DFT results

Q: What does HSE06 give for substitutional tungsten (W_In) with additional hydrogen near the a-Al2O3/a-In3GaZn2O8 heterointerface (0.3 Å into the a-In3GaZn2O8 from interface 1) (remark: one site in one model; not checked against measurements)?
A: The binding energy (positive if bound) relative to a free H atom (charge +3 before and after) is 1.68 eV, the binding energy (positive if bound) relative to a free H atom (charge +2 before and after) is 2.52 eV, the binding energy (positive if bound) relative to a free H atom (Fermi level at the VBM of amorphous In3GaZn2O8) is 4.19 eV, the binding energy (positive if bound) relative to a free H atom (Fermi level at mid-gap of amorphous In3GaZn2O8) is 3.05 eV and the binding energy (positive if bound) relative to a free H atom (Fermi level at the CBM of amorphous In3GaZn2O8) is 1.92 eV.

Q: What does r²SCAN give for V_Ga + H near the interface of an amorphous SiO2 film on amorphous InGaZnO4 (2.6 Å into the a-InGaZnO4 from interface 1) (remark: one site in one model; includes a wider rearrangement of the stack; not checked against measurements)?
A: The binding energy (positive if bound) relative to a free H atom (charge +1 before and after) is 5.27 eV, the binding energy (positive if bound) relative to a free H atom (charge -1 before and after) is 4.42 eV, the binding energy (positive if bound) relative to a free H atom (charge -2 before and after) is 4.83 eV, the binding energy (positive if bound) relative to a free H atom (Fermi level at mid-gap of amorphous InGaZnO4) is 4.75 eV and the binding energy (positive if bound) relative to a free H atom (Fermi level at the CBM of amorphous InGaZnO4) is 3.99 eV.